| formula | symmetry | case | method | remark | result |
|---|---|---|---|---|---|
| α-cristobalite SiO2(101) surface with 4.9 OCH3 groups per nm² | - | surface O atom (bonded to H and Si; donating an H bond to N; 1.2 Å below the adsorbate-free surface's top heavy atom) beside reacted NH3 (split into CH5N (with CH3 from the slab, with no bond to the surface) and H (on O)), 0.61 nm⁻² coverage | PBEsol ΔSCF on r2SCAN+rVV10 geometries | its lab check passed, but had no case like this; other products may be lower | BE(O 1s) relative to E_vac of the surface prior to adsorption (single-line experimental calibration) 536.04 eV; O 1s binding energy shift relative to the substrate peak -0.82 eV |
| m-HfO2 | - | Vac_O–H_i center, O site in a shell of 3 Hf, mean radius 2.08 Å, charge states 0 and -1 with net moments of 1 μB and 0 μB respectively, the -1 state being metastable | HSE06 | one charge is never the lowest (negative U); one vibration describes it poorly; such barriers missed their lab check, and real ones can be far lower | classical electron capture barrier at charge 0 from the configuration coordinate diagram 0.14 eV; E_b (Marcus), electron capture, q = 0 0.12 eV |
| non-crystalline In–Ga–Zn oxide with [In]:[Ga]:[Zn] = 3:1:2 | - | O atom (bonded to 3 In and 1 Zn; 2.89 Å from the defect) at an O vacancy (charge 0; the missing O was bonded to 3 In and 1 Ga; nearest metals In at 1.5 Å, Ga at 1.8 Å, In at 2.3 Å, In at 2.4 Å and Zn at 3.0 Å) | r2SCAN | not checked against measurements; a learned potential made the glass; it may ionize in a larger cell; with the core hole its sign may differ | initial-state O 1s binding energy relative to the average for oxygen in the defect-free film 0.06 eV; O 1s binding energy shift in the initial-state approximation, relative to the same atom without the defect -0.16 eV |
| otherwise bare Si0.5Ge0.5(001)-2×1 surface, biaxially strained by −2.0% to match the in-plane lattice of Si | - | reaction Si2H5* → SiH2* + SiH3* (decomposition of an adsorbed fragment; the group's SiH3 moves to a surface Si atom that is two bonds from its site, and its Si atom bonds to a surface Ge atom that is two bonds from its site) at the two atoms of one dimer (Si-Si2H5 and Si-H), periodic surface cell, 2.36 nm² | HSE06-D3(BJ)//r2SCAN+rVV10 | not checked against measurements; one random arrangement of the alloy; other bonds change too; the product isn't quite the equation's; the reference surface isn't in its lowest form | reaction energy (negative = exothermic) 1.65 eV |
| MgZn7Se8 | F-43m | N on Se's site, an ordered alloy, on the 16e site with 3 Zn + 1 Mg neighbours at a mean 2.47 Å | DD-RSH-CAM | a lower state may be missing; a charge may not be stable; this method missed its lab check | (0/+1) thermodynamic transition level above the valence band edge 0.22 eV; (0/+1) thermodynamic transition level below the conduction band edge 2.98 eV; (-1/0) thermodynamic transition level above the valence band edge 0.40 eV; (-1/0) thermodynamic transition level below the conduction band edge 2.80 eV |
| non-crystalline In–Ga–Zn oxide with [In]:[Ga]:[Zn] = 1:3:2 | - | O atom (bonded to 2 Ga and 2 Zn; 2.59 Å from the defect) at interstitial H (charge +1; as a hydroxyl; nearest metals Ga at 2.3 Å, Zn at 2.4 Å, Zn at 2.5 Å, Zn at 2.7 Å and Ga at 2.9 Å) | r2SCAN | not checked against measurements; a learned potential made the glass; includes a lasting rearrangement of the glass; without the cell's charged background, about 0.2 eV higher per unit of positive charge; with the core hole its sign may differ | initial-state O 1s binding energy relative to the average for oxygen in the defect-free film 0.67 eV; O 1s binding energy shift in the initial-state approximation, relative to the same atom without the defect 0.21 eV |
| clean GaSb(110) surface | - | reaction Te(C2H5)2(g) → TeC2H5* + C2H5* (dissociative adsorption; TeC2H5 goes to the Sb atom and C2H5 to the Ga atom) at two bonded surface atoms (bare Ga and bare Sb), periodic surface cell, 1.58 nm² | r2SCAN+rVV10 | - | Bader charge on the reacting Sb atom in the transition state -0.32 e; Bader charge on the reacting Ga atom in the transition state 0.44 e; Bader charge on the reacting Te atom in the transition state 0.17 e; Bader charge on the reacting C atom in the transition state -0.27 e |
| Si3N4 on the polar faces of GaN | - | N atom (bonded to 3 Ga at 1.84 to 1.86 Å; 0.0 Å from the defect's centre; 0.8 Å into the GaN from the interface at the N face (000-1) of GaN) at an N dangling bond (backed by three Ga) (charge -1; 0.8 Å into the GaN from the interface at the N face (000-1) of GaN) in a stack | HSE06 ΔSCF | atoms' shifts narrowly missed their lab check; one small model of the interface | N 1s core-level shift relative to the mean binding energy inside defect-free GaN -1.69 eV |
| Ru | P63/mmc, hexagonal | Al-Ti complex formed by replacing two Ru atoms with one Al and one Ti, separated by 2.79 Å, their lattice sites by 2.71 Å, 4 host atoms adjacent to both, 96-site supercell | r2SCAN | this method missed its lab check on indium's pairs in Cu and Ag | E_b (positive if bound) -0.136 eV |
| HfZrO4 | Pc | Ta on Hf's site, polar orthorhombic phase, Hf and Zr in alternate (001) planes, charge -1, spin 1, about C1 symmetry, nucleus: Ta with 7 O at 2.11 to 2.30 Å, part of the defect and with the most spin | DD-PBE0 on HSE06 geometries | transition-metal guests' couplings missed their lab check; the orbital term is left out, and may be large; the isotropic part lacks core polarization | tantalum-181 axial hyperfine constant (A∥ − a)/2 15.5 MHz |
| MoOCl4* + H* → MoOCl3* + HCl* on Si-terminated tetragonal MoSi2(112) at a precoverage of 7.3 H/nm² | - | cell cross-section 1.24 nm^2 | harmonic transition-state theory on r2SCAN+rVV10//rev-vdW-DF2 | the same calculation in rev-vdW-DF2 missed its lab check on clean surfaces' barriers; the layer rearranges into a higher form than its reference, and a lower one may exist; the surface itself rearranges; the barrier may be too low, as DFT didn't follow the whole path; DFT didn't follow the whole path; may be too fast, as any rise to the separated fragments isn't counted; further bonds break past the saddle | common logarithm of the rate constant of the forward reaction in s⁻¹ per site, at 200 °C and unit coverages -8.7; common logarithm of the rate constant of the forward reaction in s⁻¹ per site, at 300 °C and unit coverages -4.9; common logarithm of the rate constant of the forward reaction in s⁻¹ per site, at 400 °C and unit coverages -2.2 |
| adsorbate-free TiN(100) | - | ordered monolayer of the carboxylic acid C13H23F3O2 (R-COOH → RCOO* + ½ H2, R = 12,12,12-trifluorododecyl), 3.2 molecules per square nanometre, with 2 in the computational cell | BEEF-vdW on rev-vdW-DF2 geometries | this kind of calculation missed its lab check; such changes were mostly too negative | overlayer-induced change in work function ΔW 0.99 eV |
| Ar at the Σ5 (001) twist grain boundary in bcc Mo | - | solute on the Mo site 1.6 Å away from the interface plane, boundary area of 0.99 nm² per solute atom | r2SCAN | this method missed its lab check | energy change on moving the solute from a substitutional site in bulk Mo to the segregation site -1.91 eV |
| cubic AsB | F-43m, cubic | Fe_B center, minimum-energy configuration at every charge state | DD-r2SCAN | not checked against measurements | Ω_rel for q = -1 with E_F at the valence-band maximum 14.9 Å3; charge-state -1 relaxation volume, Fermi level pinned to the conduction band edge 15.9 Å3; biaxial strain coefficient of the defect formation energy ((001) plane, tensile positive), lowest value over all orientations, charge state -1, Fermi energy at the valence-band edge -219 meV/%; max. slope of formation energy vs. (001) biaxial tensile strain across orientational variants of the defect, q = -1, E_F = VBM -183 meV/%; lowest slope of formation energy vs. tensile strain among defect orientations, uniaxial stress along [110], charge -1, Fermi level at the valence band maximum -108 meV/%; maximum strain derivative of the defect formation energy over orientations, uniaxial tension along [110], charge state -1, Fermi level at the VBM -90 meV/% |
| gas-phase ligand exchange Pt(CH3)2(1,5-cyclooctadiene) + TiCl4 → Pt(CH3)(1,5-cyclooctadiene)Cl + Ti(CH3)Cl3 | - | cod: 1,5-cyclooctadiene | PW6B95-D3(BJ)//ωB97X-D3(BJ) | not checked against measurements | ΔH_rxn at 298 K 31.9 kJ/mol |
| alpha-Al2O3 | - | Mo_Al center, charge +1, spin 1, about C1 symmetry, nucleus: Al with 6 O at 1.82 to 2.01 Å, 2.87 Å from the atom with the most spin | DD-PBE0 on HSE06 geometries | - | e²qQ/h of ²⁷Al -2.73 MHz; spin density integrated over the atom's Voronoi cell 0.002 electrons |
| freestanding HfO2 membrane with (100) faces and 6 cation layers, derived from the polar oIII polymorph (Pca2_1) | - | Ps ∥ c, 1×2 cell, bare, 1 substitutional Si on the Hf site per 51 Å² cell, dopants in the subsurface (second) cation layer | r2SCAN+rVV10 | this method missed its lab check; the doped film is only metastable; includes the doped film's leaving its phase with the dopants in the middle | energy change on moving Si from the middle of the film to this site (negative if favorable) 0.107 eV per Si |
| Zr adatom on a freestanding h-BN monolayer | - | - | HSE06 | such sites, shapes and spins missed their lab check | M_tot (spin only, q = +2) 2 μB; nearest-neighbour Zr–N distance in charge state +2 2.35 Å; Bader partial charge on the Zr atom, cell charge +2 1.54 e; M_tot (spin only, q = +1) 3 μB; nearest-neighbour Zr–N distance in charge state +1 2.46 Å; Bader partial charge on the Zr atom, cell charge +1 0.99 e |
| gas-phase ion-pair formation e⁻ + GaMe2(hmds) → GaMe2⁺ + hmds⁻ + e⁻ | - | hmds: bis(trimethylsilyl)amido | B2GP-PLYP-D3(BJ)//ωB97X-D3(BJ) | not checked against measurements | thermochemical threshold at 0 K 7.56 eV |
| Ir(111) (clean) | - | band of the rock of CH3 bonded to Ga (the 3rd highest in wavenumber of 3 such; one mode per cell) at the reacting site after the step GaMe3 → GaMe2* + Me*, supercell cross-section 1.0 nm² | rev-vdW-DF2 | such values missed their lab check in r2SCAN+rVV10; the product may have lower forms | harm. freq. 627 1/cm |
| amorphous Ga-Zn oxide (Ga:Zn = 1:1) | - | O atom (bonded to 1 Ga and 2 Zn; 3.05 Å from the defect) at interstitial H (charge -1; as a hydroxyl; nearest metals Zn at 2.4 Å, Zn at 2.5 Å, Ga at 2.6 Å, Zn at 2.7 Å and Ga at 2.9 Å) | r2SCAN | not checked against measurements; a learned potential made the glass; metals trap two of the electrons; without the cell's charged background, about 0.2 eV higher per unit of positive charge; with the core hole its sign may differ | initial-state O 1s binding energy relative to the average for oxygen in the defect-free film -0.19 eV; O 1s binding energy shift in the initial-state approximation, relative to the same atom without the defect 0.10 eV |
| a-Ga-Zn-O (cation ratio Ga:Zn = 5:1) | - | Ga atom (bonded to 4 O; to 5 O without the defect; 2.54 Å from the defect) at interstitial H (charge -1; as a hydroxyl; nearest metals Ga at 2.4 Å, Ga at 2.5 Å, Ga at 2.6 Å, Ga at 3.1 Å and Ga at 3.2 Å) | HSE06 on r2SCAN geometries | such values missed their lab check; a learned potential made the glass; metals trap two of the electrons; includes a lasting rearrangement of the glass | ⁷¹Ga quadrupolar coupling constant C_Q 25.7 MHz |
| reaction of H2O2 with Si(OH)3(SiH2SiH3) in water to give H2O and Si(OH)3(OSiH2SiH3) | - | 1 mol dm⁻³ in pure water, undissociated forms, no explicit solvent | ωB97M-V/C-PCM//B3LYP-D4 | checked against only a few measurements | Gibbs free energy of reaction at 25 °C -536.1 kJ/mol |
| bimolecular gas-phase exchange InHF2 + SiH4 → InH2F + SiH3F | - | - | ωB97X-D3(BJ) | - | activation entropy at 298 K and 1 bar relative to the separated reactants on the singlet surface -136.6 J/(mol K); ZPVE term in the enthalpy barrier for the singlet channel with respect to infinitely separated reactants 6.3 kJ/mol |